## gamma-lithium beryllium silicate
r2SCAN meta-GGA results
shear modulus: 69.8 GPa
Young's modulus of elasticity: 174 GPa

## Y₄PbRbTe₄ in R3̄m, no. 166
r2SCAN meta-GGA results
shear modulus: 26 GPa
Young's modulus of elasticity: 64 GPa

## BeCo in Pm3̄m, no. 221, non-spin-polarized
r2SCAN meta-GGA results
shear modulus: 131 GPa
Young's modulus of elasticity: 326 GPa

## Sn₄In₃Sc₃ in Amm2, no. 38
r2SCAN meta-GGA results
shear modulus: 34 GPa
Young's modulus of elasticity: 87 GPa

## ZrFeSi in Pnma, no spin
r2SCAN meta-GGA results
shear modulus: 100 GPa
Young's modulus of elasticity: 254 GPa

## In₂BiRbO₆ in P6₃/m, no. 176
r2SCAN meta-GGA results
shear modulus: 23 GPa
Young's modulus of elasticity: 60 GPa

## Sr₂P₂S₆ in P2₁/c, no. 14
r2SCAN meta-GGA results
shear modulus: 17 GPa
Young's modulus of elasticity: 43 GPa

## Li₄NaF₅ in I4/m, no. 87
r2SCAN meta-GGA results
shear modulus: 48.6 GPa
Young's modulus of elasticity: 118 GPa